First-principles data

According to r2SCAN+SOC, Lu substituting for U in UNi4Zn (F-43m) (1 in 4) has a substitution energy of -0.8 eV.
According to r2SCAN+SOC, Y substituting for Th (8-fold site) in Th5Pb3 (P63/mcm) (1 in 20) (remark: doubtful: it includes the strain energy of another functional's geometry) has a substitution energy of -0.3 eV.
At the AM05 level, a copper substitutional on gallium (CuGa) in Al3Ga2NiSc3 (P31m, no. 157) (1 in every 6 substituted) (remark: doubtful: it includes the strain energy of another functional's geometry) shows a substitution energy of 0.8 eV.
At the DFT-PBEsol level, a rhodium substitutional on silicon (RhSi) in β-MoSi2 (1 in every 18 substituted) shows a substitution energy of 1.1 eV.
According to DFT (LDA), Fe substituting for Ti in TiPtS4 (P-3m1) (1 in 4) (remark: doubtful: it includes the strain energy of another functional's geometry) has a substitution energy of 3.6 eV.
According to DFT-PBEsol, a tin substitutional on aluminum (SnAl) (site 2 of 2) in Al3CuTi4 (P4/mmm, no. 123) (1 in every 12 substituted) has a substitution energy of 0.1 eV.
At the DFT (LDA) level, a silver substitutional on rhodium (AgRh) in Ca2PtRh3 (R-3m, no. 166) (1 in every 12 substituted) (remark: doubtful: it includes the strain energy of another functional's geometry) shows a substitution energy of 0.1 eV.
At the PET-MAD-S 1.6 (machine-learned potential) level, a bromine substitutional on selenium (BrSe) in Ga2Se2Te (I41md, no. 109) (1 in every 16 substituted) shows a substitution energy of 0.3 eV.
At the vdW-DF level, In substituting for Zn (next to 1 Pd and 9 Zn) in LaPdZn11 (P-1) (1 in 22) (remark: doubtful: it includes the strain energy of another functional's geometry) shows a substitution energy of 0.6 eV.
At the hybrid DFT (HSE06) level, a silver substitutional on silicon (AgSi) in N2Si (Pa-3, no. 205) (1 in every 16 substituted) (remark: doubtful: it includes the strain energy of another functional's geometry) shows a substitution energy of 9.3 eV.
According to MS-B86bl, an aluminum substitutional on tin (AlSn) (site 2 of 2) in Sb2Se6Sn3 (P-31m, no. 162) (1 in every 9 substituted) (remark: doubtful: it includes the strain energy of another functional's geometry) has a substitution energy of 0.1 eV.
According to DFT-PBEsol, Cu substituting for Co in CoAg2Al2 (R3m) (1 in 7) has a substitution energy of -0.4 eV.
At the hybrid DFT (HSE06) level, Au substituting for Cd in AgCdInSe3 (Cm) (1 in 6) (remark: doubtful) shows a substitution energy of 2.3 eV.
According to hybrid DFT (HSE06), a bismuth substitutional on tellurium (Bi_{Te}) in Cu3Se2Te2V (Cmm2, no. 35) (1 in every 8 substituted) (remark: doubtful: it includes the strain energy of another functional's geometry) has a substitution energy of 2.0 eV.
At the hybrid DFT (HSE06) level, a bismuth substitutional on tantalum (BiTa) in HfNTa (P4/nmm, no. 129) (1 in every 8 substituted) (remark: doubtful: it includes the strain energy of another functional's geometry) shows a substitution energy of 3.3 eV.
At the DFT (r2SCAN) level, a lead substitutional on sodium (PbNa) (site 2 of 2) in ClF6Na3Sn2 (R-3c, no. 167) (1 in every 6 substituted) shows a substitution energy of 3.6 eV.
According to DFT (r2SCAN), Te substituting for V in alpha-V2O5 (Pmmn) (1 in 8) (remark: doubtful) has a substitution energy of 6.6 eV.
According to MS0, a bismuth substitutional on selenium (BiSe) (site 2 of 3) in HfSe3 (P21/m, no. 11) (1 in every 24 substituted) (remark: doubtful: it includes the strain energy of another functional's geometry) has a substitution energy of 1.5 eV.
According to PET-MAD-S 1.6 (machine-learned potential), a magnesium substitutional on silver (MgAg) in AgScSrTe3 (P21/m, no. 11) (1 in every 4 substituted) has a substitution energy of -1.1 eV.
According to hybrid DFT (HSE06), a gallium substitutional on aluminum (GaAl) (next to 6 Ni) in Al9Cu2Ni2Pt2 (P-3m1, no. 164) (1 in every 27 substituted) has a substitution energy of 0.4 eV.
According to DFT-PBEsol, a selenium substitutional on carbon (Se_{C}) in AlC2V4 (Cmcm, no. 63) (1 in every 12 substituted) has a substitution energy of 2.4 eV.
At the r2SCAN+SOC level, a platinum substitutional on copper (PtCu) in tetra-auricupride (AuCu) (1 in every 16 substituted) (remark: doubtful: it includes the strain energy of another functional's geometry) shows a substitution energy of 0.2 eV.
At the DFT-PBEsol level, a sulfur substitutional on chlorine (S_{Cl}) (next to 1 V) in Cl3FK2V (Immm, no. 71) (1 in every 15 substituted) (remark: not the ground state) shows a substitution energy of 1.0 eV.
According to MACE-MPA-0+D3(BJ) (machine-learned potential), a chlorine substitutional on selenium (ClSe) in ordered Sb2SSe0.5Te1.5 (P1, no. 1) (1 in every 4 substituted) has a substitution energy of -0.6 eV.
According to hybrid DFT (HSE06), an iron substitutional on manganese (FeMn) in L10 AlMn (1 in every 16 substituted) (remark: doubtful) has a substitution energy of -0.2 eV.
According to r2SCAN+rVV10, a bismuth substitutional on tin (BiSn) in BaO4Sn3 (P-62c, no. 190) (1 in every 12 substituted) (remark: doubtful: it includes the strain energy of another functional's geometry) has a substitution energy of 1.9 eV.
At the PET-OMat-S (machine-learned potential) level, a mercury substitutional on indium (HgIn) in AuIn2La3Mg3 (P31m, no. 157) (1 in every 12 substituted) shows a substitution energy of 0.0 eV.
At the DFT (LDA) level, a selenium substitutional on germanium (SeGe) in chalcopyrite As2GeMg (1 in every 8 substituted) (remark: doubtful: it includes the strain energy of another functional's geometry) shows a substitution energy of 1.7 eV.
At the DFT (r2SCAN) level, a mercury substitutional on zinc (HgZn) in ordered Zn0.25Cd0.75Se (P-43m, no. 215) (1 in every 4 substituted) shows a substitution energy of 1.2 eV.
According to OFR2, a strontium substitutional on barium (SrBa) in As2AuBaPt (Cmme, no. 67) (1 in every 6 substituted) (remark: doubtful: it includes the strain energy of another functional's geometry) has a substitution energy of 0.2 eV.
At the DFT-PBEsol level, a tin substitutional on magnesium (SnMg) in Cu2MgSi2Sr (P-3m1, no. 164) (1 in every 4 substituted) shows a substitution energy of 1.3 eV.
At the BEEF-vdW level, a hafnium substitutional on barium (HfBa) (20-fold site) in BaPt3 (C2/m, no. 12) (1 in every 9 substituted) (remark: doubtful: it includes the strain energy of another functional's geometry) shows a substitution energy of 1.4 eV.